DFT results

compound & symmetry & theory & remark & formation energy [eV/atom] \\
\hline
ordered In$_{0.25}$Ga$_{0.25}$Al$_{0.5}$Sb$_{0.75}$As$_{0.25}$ & Cm & OFR2 & doubtful: it includes the strain energy of another functional's geometry & -0.03 \\
InAl$_3$NAs$_3$ & P3m1 & r2SCAN & - & -0.33 \\
VTaO$_4$ (vanadium tantalum oxide) & I4$_1$md & r2SCAN+rVV10 & - & -2.99 \\
AgAl2S3I & Cm & r2SCAN+SOC & - & -0.99 \\
MgAcSiBr & R$\bar{3}$m & rVV10 & - & -1.05 \\
AgScSnS$_4$ (silver scandium tin sulfide) & Imma & PET-OMAD-S (machine-learned potential) & - & -0.92 \\
PtZn$_2$ intermetallic & I4/mmm & AM05 & doubtful: it includes the strain energy of another functional's geometry & -0.32 \\
PbLa2SnO6 & R3 & MACE-MPA-0+D3(BJ) (machine-learned potential) & - & -2.62 \\
Ti$_3$AlC$_2$N$_2$ & P3m1 & PBEsol & - & -1.02 \\
Ti$_6$AlSiC$_4$ & P$\bar{6}$m2 & r2SCAN & - & -0.95 \\
PtPd2Zn & Pmmm & HSE06 & - & -0.42 \\
ScInN2 & P3m1 & PET-OMat-S (machine-learned potential) & - & -0.83 \\
Ta$_2$VC$_2$Si & I4mm & rev-vdW-DF2 & doubtful: it includes the strain energy of another functional's geometry & -0.32 \\
Ba$_2$SrLaO$_4$ (barium strontium lanthanum oxide) & C2/m & SOGGA & - & -2.73 \\
WPd$_2$Ag intermetallic & P4/mmm & PET-MAD-S 1.6 (machine-learned potential) & - & -0.01 \\
MgPb$_4$S$_5$ (magnesium lead sulfide) & R3m & r2SCAN+rVV10 & - & -0.71 \\